Computed values

| Crystal | Space group | Case | Theory | Remark | Result |
|---|---|---|---|---|---|
| 2H-tungsten disulfide | P63/mmc | interstitial H atom, 2H polytype, at the measured lattice, charge -1, Cs symmetry, local vibrational mode: the 3rd highest of 4, a bend or wag of H across its bond to S | DFT (r2SCAN) | - | fraction of the mode's kinetic energy localized on the defect's H atom 0.97; modal KE fraction (S neighbour, 1.48 Å from defect H) 0.02; polar angle θ of the displacement relative to c (defect H) 87 deg |
| (2×1)-reconstructed Si0.5Ge0.5(100) with each dimer atom capped by one H | - | reaction Si-H* + GeH4 → Si-GeH3* + H2, 1.22 nm² cell | ωB97M-V//r2SCAN+rVV10 with a CCSD(T) cluster correction | r2SCAN+rVV10 missed its lab check on barriers; one random arrangement of the alloy; other bonds change too | ΔE_TS (vs. separated reactants) 2.50 eV |
| Ti on an outer site of S in free-standing monolayer TiS3 | - | - | r2SCAN+rVV10 with spin–orbit coupling | such values missed their lab check | (+2/+1) thermodynamic transition level above the valence band edge -0.35 eV; (+2/+1) thermodynamic transition level below the conduction band edge 0.87 eV; charge-state transition energy E(+2/+1) on the absolute vacuum scale -5.94 eV; (+1/0) thermodynamic transition level above the valence band edge 0.25 eV; (+1/0) thermodynamic transition level below the conduction band edge 0.27 eV; charge-state transition energy E(+1/0) on the absolute vacuum scale -5.33 eV |
| clean Pt(111) surface | - | aniline adsorbed, 1.07 nm² cell | transition-state theory on r2SCAN+rVV10 | its electronic state is in doubt | Arrhenius activation energy E_a,des for desorption of the intact molecule, T = 250 °C 2.62 eV; log10 of the pre-exponential for desorption of the adsorbed molecule without reaction, in s⁻¹, at 250 °C 19.7; log10 of the molecular desorption rate constant in s⁻¹ at 150 °C -11.6; log10 of the molecular desorption rate constant in s⁻¹ at 250 °C -5.6; log10 of the molecular desorption rate constant in s⁻¹ at 350 °C -1.5; log10 of the molecular desorption rate constant in s⁻¹ at 450 °C 1.4 |
| Ru(0001) + (2×2)-O_hcp at θ = 1/4 | - | MoO2Cl2 adsorbed, 1.01 nm² cell | rev-vdW-DF2//r2SCAN+rVV10 | not checked against measurements | E_ads of the molecule (negative = bound) -1.97 eV |
| displacement of 2 H2O from [Zr(OH)2(H2O)6]²⁺(aq) by C2H8O7P2(aq) to form [Zr(C2H6O7P2)(H2O)6]²⁺(aq) | - | ligand, in any protonation state: 1-hydroxyethane-1,1-diphosphonate | PBE0-D3(BJ)/SMD//B3LYP-D4 with no outer waters | not checked against measurements, and ωB97M-V/SMD's mean absolute error on binding constants is 8.1 log units | log K_eq at 25 °C 16.7 |
| gas-phase reaction TaEt5 + NH3 → TaEt4(NH2) + C2H6 | - | - | transition-state theory on ωB97M-V//PBE0-D3(BJ) | not checked against measurements; the barrier from the reactants' complex may be much higher | log10 k_eff (s⁻¹) per molecule at 100 Pa co-reactant pressure and 200 °C -2.4; log10 k_eff (s⁻¹) per molecule at 100 Pa co-reactant pressure and 300 °C -1.5; log10 k_eff (s⁻¹) per molecule at 100 Pa co-reactant pressure and 400 °C -0.9 |
| substrate-free Hf0.5Zr0.5O2 film 3 cation layers thick, cut parallel to the (111) plane of the monoclinic P21/c crystal | - | Hf and Zr in alternate planes, in-plane lattice relaxed, with areas as cut, bare | r2SCAN+rVV10 | not checked against measurements | average nearest-neighbour bond length in cation plane 1 counted inwards from the surface (mean of upper and lower faces) 2.093 angstrom; average nearest-neighbour bond length in cation plane 2 counted inwards from the surface (mean of upper and lower faces) 2.111 angstrom |
| aqueous equilibrium [Zr(H2O)8]⁴⁺ ⇌ [Zr(OH)(H2O)6]³⁺ + H2O + H⁺ | - | - | r2SCAN-D4/SMD//B3LYP-D4 with no outer waters and a literature proton hydration energy | the same calculation in ωB97M-V/SMD missed its lab check; the method's mean absolute error on like measurements is 4.0 log units | acid dissociation constant (pKa) at 25 °C -6.2 |
| tantalum nitride | P-6m2 | WC-type structure, in shear on (0001) along [2-1-10], other stresses relaxed | DFT (r2SCAN) | past the first instability in r2SCAN | shortest interatomic distance d(Ta–N) at the highest stress for pairs that were neighbours before straining 2.09 angstrom; maximum Ta–N bond length at peak stress (bonds as defined in the unstrained crystal) 2.55 angstrom |
| Na-for-Sn substitution in a freestanding 1T-phase SnS2 monolayer | - | - | rev-vdW-DF2 | the same atoms are lower as another defect; not checked against measurements | ΔE_f(D⁰) with bcc Na and α-Sn reservoirs 1.82 eV |
| gas-phase reaction ReCp(CO)2(PF3) → ReCp(CO)(PF3) + CO | - | - | CCSD(T)//PBE0-D3(BJ) | not checked against measurements | bond dissociation enthalpy (BDE) at 298 K 282.6 kJ mol⁻¹ |
| SiH3 adsorbed on Si-terminated Mo5Si3(110) | - | - | r2SCAN+rVV10//rev-vdW-DF2 | the same calculation in rev-vdW-DF2 missed its lab check | formation energy relative to SiH4(g) and H2(g) -1.38 eV |
| bare Cu(111) | - | ordered monolayer of the sulfonic acid C10H5F17O3S (R-SO3H → RSO3* + ½ H2, R = 1H,1H,2H,2H-perfluorodecyl), 3.04 molecules per nm², 1 per cell | optB88-vdW on rev-vdW-DF2 geometries | this kind of calculation missed its lab check; such changes were mostly too negative; noisy by about 0.05 eV | ΔΦ 0.01 eV |
| α-cristobalite SiO2(101) surface with 4.9 single silanol groups per nm² | - | C atom (in C16H41N4Nb; bonded to 2 H, N and C; C-N 1.50 Å, C-C 1.51 Å) of reacted Nb(NtBu)(NEt2)3 (turned into C16H41N4Nb (with H2 from the slab, on O)), coverage 0.61 per nm² | PBEsol ΔSCF on r2SCAN+rVV10 geometries | its lab check passed, but had no case like this; other products may be lower | carbon 1s ionisation energy referred to the adsorbate-free surface's vacuum level after calibration against a single measured line 290.80 eV |
| fully passivated Si(100)-2×1 with one OH on each dimer atom along one side of the row and one H on each along the other | - | band of the rock of CH3 bonded to Si (mixed with the antisymmetric Si-C stretch of CH3 bonded to Si; the 2nd highest in wavenumber of 3 such; 2 modes per cell) at the reacting site after the step O-H* + SiMe3(NMe2) → O-SiMe3* + HNMe2, 1.2 nm² cell | DFT-PBEsol | the product may have lower forms | harmonic freq. (intensity-weighted avg.) 736 cm-1 |
| rock salt GaN with Ca on 4.17% of the cation sites and Nb on 2.08% of the cation sites | - | stress-free, one quasi-random Ga45Ca2NbN48 cell | DFT (r2SCAN) | not checked against measurements | a 4.257 angstrom |
| amorphous indium gallium zinc oxide with an atomic ratio of In:Ga:Zn = 5:1:6 | - | O atom (bonded to 2 In and 1 Zn at 1.91 to 2.12 Å), defect-free, quenched sample 1 | r2SCAN with semicore states | such values missed their lab check; a learned potential made the glass | ¹⁷O quadrupole coupling constant (C_Q) 2.13 MHz |
| clean Mo(110) surface | - | reaction BuSH → C4H9S* + H* (BuSH = butanethiol), 1.12 nm² cell, gas at 10 Pa | transition-state theory on r2SCAN+rVV10 | this method missed its lab check on sticking probabilities; with estimated vibrations | Arrhenius E_a of the reaction from the adsorbed state at 250 °C 0.13 eV; log10 of the frequency factor for reaction of the adsorbed molecule in s⁻¹ at 250 °C 12.3; log10 of the rate constant from the adsorbed state in s⁻¹ at 250 °C 11.1; base-10 logarithm of the reverse rate coefficient in s⁻¹ at 250 °C -5.9; log10 of the reactive sticking coefficient at 250 °C 0.0 |
| gaseous GeOF | - | name: fluorooxogermanium | ωB97M-V without VV10//ωB97X-D3(BJ) | - | net dipole moment 2.51 D |
| substrate-free ZrO2 film 6 cation layers thick, cut parallel to the (010) plane of the monoclinic P21/c crystal | - | at +1.5% biaxial strain, bare | r2SCAN+rVV10 | not checked against measurements; the k-mesh can miss a band edge | electron affinity (EA) based on the bulk conduction band edge, averaged over the top and bottom surfaces 3.83 eV |
| bcc W(110) / 1 atomic plane of hcp Ti(0001) / bcc W(110) junction | - | listed from the bottom up, matched at 15:14:15 surface cells, strained by up to 1.3%, close-packed rows parallel | r2SCAN + Landauer transport | this method missed its lab check on sharp joins of pure metals; an idealized interface; a layer is distorted or partly rebuilt | RA product 1.17 fΩ m²; average probability of electron reflection 48.6 %; Landauer conductance divided by cross-sectional area 0.4164 ×10¹⁵ S/m² |
| reaction TiOF2(g) + e⁻ → TiF2⁺(g) + O(g) + 2e⁻ | - | - | r2SCAN-D4//ωB97X-D3(BJ) | not checked against measurements | thermodynamic threshold energy at 0 K 14.83 eV |
| H_i defect in amorphous In-Ga oxide, cation ratio In:Ga = 1:1 | - | charge +1, as a hydroxyl whose O is bonded to Ga at 1.92 Å, Ga at 1.98 Å, with the next O 1.9 Å from H | DFT (r2SCAN) | a learned potential made the glass; this method's wavenumbers just missed their lab check | O-H stretching mode frequency (harmonic) 3501 cm-1; bond length d(O-H) 0.977 angstrom; net charge on H by Bader partitioning 0.61 e |